Simulation summary

crystal  space group  case  method  remark  result
the transition state of the gas-phase protolysis SiH2I2 + CH3C(O)OH → SiH2IOC(CH3)(O) + HI  -  singlet path  ωB97X-D3(BJ)  -  imaginary frequency magnitude 85 1/cm; Hirshfeld charge of the first reactant fragment -0.29 e
hydrogenated amorphous Si network (H12Si108) in which 10% of the atoms are H  -  reaction Si-H + HBr → Si-Br + H2 of one molecule with one Si-H bond, averaged over 2 representative bonds  r2SCAN on r2SCAN+rVV10 geometries  barely checked against measurements; a learned potential made the glass; some cells of the glass have a lower form; probably about 0.2 eV too low, to judge by coupled cluster on molecules; the molecule may have easier ways to react  ΔE‡ (relative to the separated gas molecule and glass) 1.59 eV
Cl atom transfer from adsorbed NiCl2 to the Al-terminated NiAl(100) surface, leaving NiCl*  -  -  harmonic transition-state theory on rev-vdW-DF2  this method missed its lab check on barriers; it probably has a faster way to split  log10 of the forward rate coefficient in s⁻¹ at 200 °C 10.9; log10 of the forward rate coefficient in s⁻¹ at 300 °C 11.3; log10 of the forward rate coefficient in s⁻¹ at 400 °C 11.5; log10 kb (s⁻¹ per site, unit coverages) at 300 °C 9.7; log10 of the probability of reaction per surface impingement from the gas at 300 °C 0.0
4H-silicon carbide  -  complex formed by a B-for-Si substitution and a Mg-for-Si substitution (BSi–MgSi), 4H polytype, charge -2, spin 1/2, on the quasi-cubic site of Si and the quasi-cubic site of Si, about C1 symmetry, nucleus: Mg with 4 C at 2.07 to 2.20 Å, part of the defect, 2.2 Å from the atom with the most spin  DFT-HSE06  the isotropic part lacks core polarization  ²⁵Mg isotropic hyperfine coupling constant -0.40 MHz; ²⁵Mg axial hyperfine parameter b (A∥ = a + 2b) -3.45 MHz
α-cristobalite SiO2(101) with a single-silanol density of 4.9 nm⁻²  -  band of the O-H stretch of weakly hydrogen-bonded OH bonded to Si (the higher in wavenumber of 2 such; one mode per cell) at the reacting site after the step Mg-O-H* + HfCl4 → Mg-O-HfCl3* + HCl (earlier: MgCp2 binds at O-H and loses Cp as CpH, then H2O replaces the grafted group's Cp with OH, releasing CpH), 1.6 nm² surface cell  r2SCAN+rVV10  such values missed their lab check in r2SCAN+rVV10; the product may have lower forms; rough for a hydrogen-bonded group  anharmonic frequency (Morse estimate) 3594 1/cm
B-niobium pentoxide  No. 15  Co-for-Nb substitution (CoNb)  DFT-r2SCAN  -  unpaired electron number in the q = +6 state 2; unpaired electron number in the q = +1 state 3; unpaired electron number in the q = 0 state 2; unpaired electron number in the q = -3 state 3; Co local moment for q = +6 (PAW sphere) 0.40 μ_B; Co local moment for q = +1 (PAW sphere) 1.00 μ_B
adsorbate-free Ru (0001) facet  -  Ru atom (bonded to H and 6 C, and to 3 Ru of the surface) of intact adsorbed RuCp2, coverage = 0.99/nm2  r2SCAN ΔSCF on r2SCAN+rVV10 geometries  its lab check passed, but had no case like this; partly dissociated, with a bond stretched by over 18%; less sure for a transition metal in a compound  Ru 3d5/2 binding energy (referenced to the Fermi level, calibrated to one measured line) 279.91 eV; ΔBE(Ru 3d5/2) vs. the substrate peak -0.09 eV; Ru 3d5/2 XPS shift due to initial-state effects, measured from the substrate's own peak -0.11 eV; Ru 3d5/2 XPS shift due to final-state effects, measured from the substrate's own peak 0.02 eV
β-gallium oxide  -  complex formed by a Ti-for-Ga substitution and a native O interstitial (Ti_Ga–O_i), charge 0, spin 1/2, on the Ga site with 6 O at a mean 2.00 Å, about C1 symmetry, nucleus: O with 1 Ti at 1.93 Å, 1 O at 1.97 Å and 1 Ga at 2.01 Å, part of the defect and with the most spin  r2SCAN on HSE06 geometries  this charge is never the stable one; in a test radical the isotropic part was over 25% off the all-electron value  a_iso(¹⁷O) -70.4 MHz; A_dip(¹⁷O) (A∥ = A_iso + 2A_dip) -97.5 MHz
Ga–N bond cleavage in GaCl2(H2O)-NHGa(OH)2(H2O) (a cluster model of GaN) by F⁻ in aqueous solution  -  3 extra explicit H2O, [etchant] = 1 M, incoming ligand coordinates to the metal first  LC-ωPBE-D3(BJ)/SMD//B3LYP-D4  this method missed its lab check; includes the metal's uptake of water; the metal may hold too few waters; forms with a further bridge, which can be much lower, were left out  reactant-complex free energy at 25 °C, referenced to the free reactants 9.4 kJ mol⁻¹; ΔG_TS1 vs. isolated reactants (Ga–F bond making plus 2 H transfers, T = 25 °C) 28.1 kJ mol⁻¹; Gibbs free energy of the intermediate (bond intact, new non-water ligand on the metal) relative to the separated reactants at 25 °C 0.5 kJ mol⁻¹; G(TS2) − G(separated reactants) for the Ga–N bond-breaking step at 25 °C 60.9 kJ mol⁻¹; ΔG of the product complex vs. separated reactants (25 °C) -23.3 kJ mol⁻¹
otherwise uncovered (10-10) surface of InN  -  reaction NH3(g) + Cl* → NH2* + HCl(g) (exchange with a surface group; the molecule's H atom bonds to the surface group's Cl atom, and the rest of the molecule stays on the surface) at a surface In atom, N-H at a neighbouring site, 1.61 nm² periodic surface cell  r2SCAN+rVV10  -  ΔZPE_ads before reaction 0.12 eV; change in zero-point energy from the separated reactants to the separated products -0.07 eV
Zn2SnO4 (P4122) with 6.25% Ta substitution for Zn (1.5×10²¹ cm⁻³)  -  periodic supercell, dopant charge state q = 0, site next to 6 O, undoped r2SCAN cell parameters, site point group 1, SOC not included  LAK on r2SCAN geometries  not checked against measurements; its carriers are neither clearly free nor bound  second-lowest majority-spin Ta d conduction-band level, mean energy above the VBM 5.21 eV; bottom of the second-lowest majority-spin Ta d level in the conduction band above the valence band edge 4.95 eV; top of the second-lowest majority-spin Ta d-derived conduction-band level, measured from the valence band maximum 5.78 eV; filling of the second-lowest majority-spin Ta d level in the conduction band 0.0 %; localisation on Ta of the next-to-lowest majority-spin Ta d level in the conduction band 50 %
the gas-phase abstraction WO2Cl2 + GeH3 → WO2Cl + GeH3Cl  -  -  PW6B95-D3(BJ)//ωB97X-D3(BJ)  the same calculation in ωB97M-V missed its lab check on activation energies; the saddle lies below the separated products; strong spin-orbit coupling is left out  Δ‡H at 298 K (doublet PES, referenced to separated reactants) 5.5 kJ mol⁻¹